Q: What does LDA give for Ba1 Bi2 Pd1 [Cmcm] (lattice fixed to that of BaNiBi<sub>2</sub>)?
A: The N(E) within ~0.2 eV of E<sub>F</sub> is 0.284 states/eV per atom.

Q: What does optB88-vdW give for 2H-NbS2 [P63/mmc] (-2% uniaxial strain along [11-20])?
A: The N(E) within ~0.2 eV of E<sub>F</sub> is 0.912 states/eV per atom, the elastic strain energy is 3.659 meV atom⁻¹ and the axial stress under uniaxial loading (tensile positive) is -3.205 GPa.